DFT results

r2SCAN meta-GGA gives Au<sub>4</sub>BiIn [Cmcm, no. 63] a lightness (L*) of 87, a CIE a* of 2, a b* of 3 and a chroma in the CIE L*a*b* colour space of 3.

r2SCAN+SOC predicts that FNb<sub>3</sub>O<sub>7</sub> [Pnma, no. 62] has a hole-band spin splitting of 0.00 meV, a valence-band spin-splitting coefficient α of 0.00 eV Å, a conduction-band spin splitting of 0.00 meV and a spin-splitting parameter α of the conduction band of 0.00 eV Å.

r2SCAN meta-GGA gives Ba<sub>2</sub>LaO<sub>6</sub>Sb [Fm-3m, no. 225] a V<sub>zz</sub>(Ba) of 0.00 ×10²¹ V/m², a V<sub>zz</sub>(La) of 0.00 ×10²¹ V/m², a V<sub>zz</sub>(Sb) of 0.00 ×10²¹ V/m², a V<sub>zz</sub>(O) of 5.38 ×10²¹ V/m², an EFG asymmetry parameter η at the O site of 0.00 and an O quadrupolar coupling constant C<sub>Q</sub> (absolute value) of 3.33 MHz.

r2SCAN meta-GGA predicts that Au<sub>2</sub>SeY<sub>6</sub> [P2<sub>1</sub>/c, no. 14] has a N_4d(E<sub>F</sub>) of Y in states/(eV·Y atom) of 0.87, a N_5d(E<sub>F</sub>) of Au in states/(eV·Au atom) of 0.061 and a N_4p(E<sub>F</sub>) of Se in states/(eV·Se atom) of 0.043.

r2SCAN meta-GGA predicts that B8 AlP has an unscreened Drude plasma energy of 3.12 eV, a lowest principal unscreened plasma frequency of 2.77 eV, a solar absorptance of an opaque sample of 60 %, a luminous transmittance of a 10 nm thick film of 28 %, a hyperbolic window width of 0.01 eV and an interband ε<sub>2</sub> averaged over 800–2500 nm of 1.1.

r2SCAN+rVV10 predicts that Na3RaAs2 [Immm] has a cell volume per atom of 28.0 A^3/atom.

r2SCAN meta-GGA predicts that Co<sub>2</sub>TeY<sub>2</sub> [P6<sub>3</sub>/mmc, no. 194] has an ε<sub>2</sub> at 3 eV excluding the intraband (Drude) term of 12 and an ε<sub>2</sub> at 5 eV excluding the intraband (Drude) term of 8.2.

r2SCAN+U predicts that MgO<sub>8</sub>V<sub>3</sub> [P2<sub>1</sub>/c, no. 14] has a μ_0M_s of 0.078 T.

r2SCAN meta-GGA gives As<sub>3</sub>Ba<sub>2</sub>Pd<sub>3</sub> [Immm, no. 71] a Re ε<sub>r</sub> at 633 nm wavelength of 2.2 and a dielectric loss factor ε″ at 633 nm wavelength of 11.

r2SCAN+rVV10 gives SbScSe<sub>3</sub> [R3m, no. 160] a DOS effective mass m<sub>d</sub>* of the conduction band of 1.4 m₀, an effective DOS N<sub>c</sub> (T = 300 K) of 4.2e+19 cm⁻³, an energy separation to the next conduction band of 0.40 eV, a valence-band hole effective mass of 0.61 m₀, a m<sub>h</sub>* (DOS) of 1.4 m₀ and an effective density of states in the valence band at 300 K of 4e+19 cm⁻³.

r2SCAN meta-GGA gives Al<sub>3</sub>Cu<sub>2</sub>Hf<sub>3</sub>Pd [P-62m, no. 189] an unscreened plasma frequency of 2.90 eV, an RMS Fermi velocity of 3.82 ×10⁵ m/s, an electrical resistivity times electron MFP of 23.5 ×10⁻¹⁶ Ω m², a plasma frequency along the direction where it is lowest of 2.03 eV, a largest principal plasma frequency of 4.12 eV and a product of resistivity and electron mean free path along the most favourable axis of 12.6 ×10⁻¹⁶ Ω m².

r2SCAN+rVV10 predicts that La<sub>4</sub>SbSe<sub>2</sub>Sn [P2/m, no. 10] has an ε<sub>2</sub> at 3 eV excluding the intraband (Drude) term of 8.0 and an ε<sub>2</sub> at 5 eV excluding the intraband (Drude) term of 7.8.

r2SCAN+U predicts that B<sub>5</sub>CoNdO<sub>10</sub> [P2<sub>1</sub>/c, no. 14] has a number of electrons in occupied 2p states per O atom of 4.9 and an occupied O 2p band center relative to the valence band maximum of -3.62 eV.

r2SCAN+rVV10 gives BrCl<sub>3</sub>CsRe [Ama2, no. 40] an electron effective mass along [001] of 24 m₀ and an electron mass parallel to the a-axis of 33 m₀.

r2SCAN+U gives NpNbO4 [C2/c] a cell volume per atom of 13.5 A^3/atom.

HSE06 hybrid DFT predicts that CdF<sub>8</sub>Ni<sub>2</sub>Zn [Cmmm, no. 65] has a theoretical energy gap of 5.39 eV.

r2SCAN meta-GGA gives BaGaPt<sub>2</sub> [P6<sub>3</sub>/mmc, no. 194] a V<sub>zz</sub>(Ba) of -17.4 ×10²¹ V/m², an EFG asymmetry parameter η at the Ba site of 0.00, a Ba quadrupolar coupling constant C<sub>Q</sub> (absolute value) of 99.1 MHz, a highest ν<sub>NQR</sub>(Ba) of 49.6 MHz, a V<sub>zz</sub>(Ga) of 9.97 ×10²¹ V/m² and an EFG asymmetry parameter η at the Ga site of 0.00.

r2SCAN meta-GGA predicts that NaPrS<sub>2</sub> [R-3m, no. 166] has a m<sub>e</sub>* of 0.55 m₀.

r2SCAN meta-GGA gives AlCo<sub>6</sub>Ge [P4/mmm, no. 123] a N_3d(E<sub>F</sub>) of Co in states/(eV·Co atom) of 0.66, a N_3p(E<sub>F</sub>) of Al in states/(eV·Al atom) of 0.32, a N_4s(E<sub>F</sub>) of Ge in states/(eV·Ge atom) of 0.093 and a N_4p(E<sub>F</sub>) of Ge in states/(eV·Ge atom) of 0.42.

r2SCAN meta-GGA predicts that Cu<sub>2</sub>GdO<sub>2</sub>ScSe<sub>2</sub> [P4mm, no. 99] has a m<sub>e</sub>* (∥ ab) of 2.6 m₀ and an electron effective mass along [001] of 0.67 m₀.

r2SCAN meta-GGA gives Ag<sub>3</sub>AlGa<sub>6</sub> [P-3m1, no. 164] a formation energy from the elements of 0.06 eV per atom.

r2SCAN shifted to the HSE06 gap gives AgAuF<sub>6</sub>H [P1, no. 1] a refractive index at 589 nm for light polarized at 51° to b of 1.68, a n (λ = 589 nm, E at 44° to a) of 1.89 and a refractive index at 589 nm at 46° to the c axis of 2.08.

r2SCAN meta-GGA predicts that AuPtSr<sub>2</sub> [P2<sub>1</sub>/m, no. 11] has an ε<sub>2</sub> at 0.5 eV excluding the intraband (Drude) term of 5.8, an ε<sub>2</sub> at 0.75 eV excluding the intraband (Drude) term of 7.9, an ε<sub>2</sub> at 1 eV excluding the intraband (Drude) term of 8.3, an ε<sub>2</sub> at 1.25 eV excluding the intraband (Drude) term of 4.9, an ε<sub>2</sub> at 1.5 eV excluding the intraband (Drude) term of 9.1 and an ε<sub>2</sub> at 2 eV excluding the intraband (Drude) term of 12.

r2SCAN meta-GGA gives GdO<sub>9</sub>Ta<sub>3</sub> [P2<sub>1</sub>/m, no. 11] a DOS effective mass m<sub>d</sub>* of the conduction band of 1.3 m₀, an effective DOS N<sub>c</sub> (T = 300 K) of 3.5e+19 cm⁻³, a separation between the lowest conduction band and the next one of the same spin of 0.14 eV, a valence-band hole effective mass of 3.3 m₀, a m<sub>h</sub>* (DOS) of 10 m₀ and an effective density of states in the valence band at 300 K of 8e+20 cm⁻³.